First-principles data

Formula; Symmetry; Method; Result
SrAcPt2Sb2; P-3m1; r²SCAN; r2SCAN resistivity of a square wire of width 8 nm at 300 K 31.9 uOhm cm
AlSiCN; P3m1; a learned potential, at 300 K with vibrations, on a structure that the potential relaxed and DFT didn't; mean atomic volume at T = 300 K from a machine-learned force field with lattice vibrations 10.42 Å³/atom
Bi2ThB2O8; R-3m; r2SCAN+rVV10; volume per atom 11.0 Å³/atom
LiMgI; Cmcm; r2SCAN+rVV10; "density ρ 3.21 g/cm³; atomisation energy per atom 2.37 eV/atom; electronic DOS g(E_F) 0.208 per eV per atom"